| formula | system | method | remark | C_Q (e²qQ/h) of ¹¹⁵In [MHz] | asymmetry parameter of the nuclear quadrupole interaction |
|---|---|---|---|---|---|
| InGaZnO4 in the amorphous state | In atom (with a share of the trapped electrons; neighbours O at 2.11, 2.11, 2.13 and 2.28 Å; nearest metal In at 3.11 Å; 2.1 Å from the defect) at an O vacancy (charge 0; the missing O was bonded to 2 In, 1 Ga and 1 Zn; nearest metals In at 1.9 Å, Zn at 2.0 Å, Ga at 2.0 Å, In at 2.1 Å and Zn at 3.3 Å) | DFT (r2SCAN) | such values missed their lab check, which had only other elements; a learned potential made the glass | -213 | 0.06 |
| amorphous 10:1:1 indium-gallium-zinc oxide | In atom (with a share of the trapped electrons; neighbours O at 2.14, 2.18, 2.39 and 2.49 Å; nearest metal In at 3.20 Å; 1.79 Å from the defect) at an O vacancy (charge 0; the missing O was bonded to 3 In; nearest metals In at 1.8 Å, In at 1.8 Å, In at 3.0 Å, In at 3.2 Å and In at 3.5 Å) | LAK on r²SCAN geometries | such values missed their lab check, which had only other elements; a learned potential made the glass; the sign means little, as η is near 1 | -252 | 0.91 |